Computed values

compound & space group & method & maximum on-site magnetic moment [μB] & μ_0M_s [T] & FM stabilisation energy against the most favourable competing order [meV per magnetic atom] \\
\hline
FeAl$_{2}$Ge & P2$_{1}$/c, No. 14 & r²SCAN & 0.42 & 0.00 & -2.6 \\